Computed values

InAlP₂ (P-4m2), Moᵢ center by DD-RSH-CAM (remark: a lower state may be missing; less sure for a partly filled d or f shell; this method missed its lab check) -> transition level ε(+2/+1) measured from the VBM 0.75 eV, transition level ε(+2/+1) measured down from the CBM 1.62 eV, transition level ε(+1/0) measured from the VBM 1.31 eV, transition level ε(+1/0) measured down from the CBM 1.07 eV
interface-adjacent O vacancy for o-HfO₂(100) on a-Al₂O₃, 0.1 Å into the amorphous Al2O3 from interface 2, at a site bonded to 2 Al + 2 Hf, Fermi level at the VBM of orthorhombic HfO2, against O2 molecules by r2SCAN meta-GGA (remark: one site in one model; a lower structure may be missing; not checked against measurements) -> defect formation energy in charge state +2 -0.91 eV
amorphous oxide with a metal composition of In:Ga:Zn = 1:1:2, O atom (bonded to 3 In and 1 Zn; 2.66 Å from the defect) at interstitial H (charge +1; as a hydroxyl; nearest metals Zn at 2.4 Å, In at 2.6 Å, In at 2.7 Å, Zn at 2.9 Å and Zn at 3.0 Å) by r2SCAN meta-GGA (remark: not checked against measurements; a learned potential made the glass; without the cell's charged background, about 0.2 eV higher per unit of positive charge; with the core hole its sign may differ) -> O 1s XPS binding energy shift (initial-state approximation) referenced to the mean of all O sites in the defect-free film -0.09 eV, initial-state chemical shift of the O 1s XPS binding energy from the same atom's defect-free value 0.18 eV
m-HfO₂, Cu(Hf) center, -2 charge state with 1 unpaired electron, Cu relaxed away from the lattice site, without free-carrier scattering, 1e20 defects per cm³, orientationally averaged by HSE06 (partly with r2SCAN force constants) + T-matrix and Boltzmann transport (remark: the same calculation in r2SCAN missed its lab check on dopants that give free carriers; leaves out scattering by the defect's spin or reorientation; the host's anharmonic force constants fit less well than usual) -> LTC at 300 K with the defect modelled solely by its mass difference ΔM 12.4 W/(m K)
wurtzite GaN co-doped with Mg (4.17% of cation sites) and Sn (4.17% of cation sites), unstressed, one Ga₄₄Mg₂Sn₂N₄₈ SQS, +P to −P along the lowest unconstrained path located, 48 f.u. switched by r2SCAN meta-GGA (remark: not checked against measurements) -> polarization reversal barrier 107.6 meV per formula unit
MgO (Fm-3m), As on Mg's site, neutral, 1 unpaired electron, 1e20 defects/cm³ by HSE06 (partly with r2SCAN force constants) + T-matrix and Boltzmann transport (remark: the same calculation in r2SCAN missed its lab check; leaves out scattering by the defect's spin or reorientation) -> κL at 200 K 52.3 W/(m K), κL at 400 K 29.4 W/(m K), κL at 600 K 19.9 W/(m K)
amorphous In-Zn oxide (In:Zn = 1:1), O atom (bonded to 1 In and 2 Zn; 3.41 Å from the defect) at interstitial H (charge +1; as a hydroxyl; nearest metals Zn at 2.5 Å, Zn at 2.5 Å, In at 2.7 Å, In at 3.0 Å and In at 3.0 Å) by r2SCAN meta-GGA (remark: not checked against measurements; a learned potential made the glass; without the cell's charged background, about 0.2 eV higher per unit of positive charge; with the core hole its sign may differ) -> O 1s XPS binding energy shift (initial-state approximation) referenced to the mean of all O sites in the defect-free film -0.26 eV, initial-state chemical shift of the O 1s XPS binding energy from the same atom's defect-free value 0.09 eV
gaseous Mo(PhEt), name: (ethylbenzene)molybdenum by binary-encounter-Bethe (BEB) theory on G0W0 levels//ωB97X-D3(BJ) (remark: not checked against measurements) -> total ionisation cross section σ_ion for 50 eV electrons 30.3 Å², total ionisation cross section σ_ion for 70 eV electrons 30.9 Å², total ionisation cross section σ_ion for 100 eV electrons 29.3 Å², total ionisation cross section σ_ion for 200 eV electrons 22.6 Å², total ionisation cross section σ_ion for 500 eV electrons 13.0 Å², total ionisation cross section σ_ion for 1000 eV electrons 7.80 Å²
boundary diffusion of Al along the Σ13 (510)[001] symmetric tilt GB in body-centered cubic Mo by DFT (PBEsol) (remark: the same calculation in r2SCAN missed its lab check; may depend on the cell's width) -> Em(Al_Mo–V_Mo) along [001] 1.72 eV, aluminum interstitial or interstitialcy migration barrier in the [1-50] direction 4.15 eV
amorphous InGaZnO4 with 6.9 OH per nm², those unreacted O-H bonds that were held in place (4 per cell) around the step O-H* + Si(OEt)4 → O-Si(OEt)3* + EtOH, 1.2 nm² cell by finite-field PBEsol (remark: not checked against measurements; one small patch, and a learned potential made the glass; the product may have lower forms; each bond is taken as a local mode) -> total integrated IR intensity of their stretching bands after the step (out-of-plane polarization) 50 km/mol
amorphous In-Ga-Zn oxide (In:Ga:Zn = 5:1:6), metal atom (of those within 4 Å) whose 1s level changes most at an O vacancy (charge +2) by r2SCAN meta-GGA (remark: such values missed their lab check; a learned potential made the glass; some sites include a lasting rearrangement of the glass) -> mean abs(C_Q) of ⁶⁷Zn for 14 sites with Zn as that atom 37.1 MHz, ⁶⁷Zn C_Q magnitude (min of 14 Zn sites) 15.5 MHz, maximum magnitude of the ⁶⁷Zn quadrupolar coupling constant C_Q over 14 sites where that atom is Zn 57.4 MHz, standard deviation (1σ) of the magnitude of the ⁶⁷Zn quadrupolar coupling constant C_Q over 14 Zn sites 16.2 MHz, ⁶⁷Zn NQCC magnitude abs(C_Q), averaged over the 5 sites where it is bonded to 3 O 53.3 MHz, ⁶⁷Zn NQCC magnitude abs(C_Q), averaged over the 8 sites where it is bonded to 4 O 29.5 MHz
oxygen vacancy (V_O) close to the interface between amorphous Al₂O₃ and amorphous SiO₂, interface 1, depth 4.7 Å into a-SiO₂, 2 silicon neighbors by HSE06 hybrid DFT (remark: one site in one model; the carrier is trapped on other atoms nearby; its rebonding leaves an atom further out short of a bond) -> shortest Si-Si distance across the vacancy in charge state +1 5.61 Å, largest atomic Hirshfeld spin population, on Si, charge state +1 0.60 Bohr magnetons